Computed values

According to PBEsol+DMFT, orthorhombic TaRh (No. 51) has a largest persistent d-electron local moment in the paramagnet of 0.048 μB, a maximum short-time (τ = 0) d-shell moment of 1.256 μB and a mass enhancement m*/m of 1.034.

At the PBEsol+DMFT level, Fe6AlSnC2 (Fm-3m) shows a largest persistent d-electron local moment in the paramagnet of 0.872 μB, a maximum short-time (τ = 0) d-shell moment of 1.922 μB and a mass enhancement m*/m of 2.335.